* MgCd5S2Se4 (space group R3), In-for-Cd substitution (next to 1 S and 3 Se), substitution level 1/10: r2SCAN (remark: doubtful: the moment doesn't fit the electron count, so bands are partly filled on this k-mesh) total spin magnetic moment of the cell 0.778 Bohr magnetons, largest on-site spin moment 0.180 Bohr magnetons
* CaCr2Se4 (space group P2/m), neutral Se vacancy (3-fold site), 28-atom supercell: LDA (remark: doubtful: the moment doesn't fit the electron count, so bands are partly filled on this k-mesh) total spin magnetic moment of the cell 25.64 Bohr magnetons, largest on-site spin moment 3.635 Bohr magnetons
* Sr2AlNbO6 (space group Fm-3m), Ni-for-Nb substitution, substitution level 1/4: TM (remark: doubtful) total spin magnetic moment of the cell 0.000 Bohr magnetons, largest on-site spin moment 0.000 Bohr magnetons
* ScAgH4Cr2O10 (space group P-1), neutral O vacancy (site 3 of 5), 36-atom cell: PBEsol total spin magnetic moment of the cell 2 Bohr magnetons